At the harmonic transition-state theory on rev-vdW-DF2 level, the surface reaction Ta(CH3)3Cl2* + H* → Ta(CH3)3Cl* + HCl* on the Si-terminated TaSi2(10-12) surface (remark: this method missed its lab check on barriers) shows a log10 k_fwd (s⁻¹ per site, unit coverages) at 200 °C of -0.7, a log10 k_fwd (s⁻¹ per site, unit coverages) at 300 °C of 1.8, a log10 k_fwd (s⁻¹ per site, unit coverages) at 400 °C of 3.5 and a 300 °C reverse rate constant per site at unit coverages, log10(k/s⁻¹) of 9.2.
According to rev-vdW-DF2, SiClF2* → SiClF* + F* on the Si-terminated Mo5Si3(110) surface has a F-Si bond length in the transition state (breaking bond) of 2.07 Å, an imaginary frequency of the transition state (magnitude, rigid slab) of 101 1/cm, a net atomic Bader charges summed over the adsorbate in the transition state of -0.71 e and a ZPE correction to Ea,fwd of -0.03 eV.
According to r2SCAN, the Re(Zr) defect in monoclinic zirconia (net spin 1 μB at charge -2 and 0 μB at charge -3) (remark: one charge is never the lowest (negative U); the spin is unsure; a lower electronic state was found; such energies were too low in their lab check) has a vertical electron photoionization energy of the defect in charge state -3 of 1.06 eV.
According to PBEsol, coherently strained Rh on Zr(0001) (remark: the same calculation in r2SCAN+rVV10 missed its lab check on wetting) has a ΔE per atom for adding monolayer 1 from unstrained bulk metal (< 0 for wetting) of -0.58 eV, a layer-resolved formation energy per atom, ML 2, relative to unstrained bulk metal of 1.51 eV, a layer-resolved formation energy per atom, ML 3, relative to unstrained bulk metal of 0.49 eV, an areal energy cost of depositing the first monolayer from the bulk metal (negative if favorable) of -1.05 J/m², a per-atom atomization energy of the first adsorbed monolayer, to free atoms and the bare substrate of 7.25 eV and an energy per atom for the first ML to go subsurface, under the outermost substrate layer of -0.23 eV.